Computed values

DFT (LDA) predicts that B2 PdAl (cell parameters taken from PdGa) has an elastic modulus C44 of 86.52 GPa, a ν (Hill average) of 0.357, a longitudinal sound velocity vl (polycrystalline) of 5.523 km s⁻¹, a transverse acoustic velocity vT in polycrystalline form of 2.604 km s⁻¹ and a Debye temperature ΘD from the average sound velocity of 361.9 K.

In the lab, Mn1 Pd1 (CuAuI type, P4/mmm) at ambient pressure shows an ordered moment of 4.4 μB (for Mn, 298 K, neutron diffraction). OFR2 gives Mn1 Pd1 (P4/mmm) (P = 6 GPa) (remark: not the ground state) a mean density of states in a window of roughly ±0.2 eV centred on EF of 0.356 states/eV per atom, a Fermi-surface average of vF of 6.832 10⁵ m/s, a spin polarisation near the Fermi level of -28.53 % and a largest atomic spin magnetic moment of 3.959 Bohr magnetons.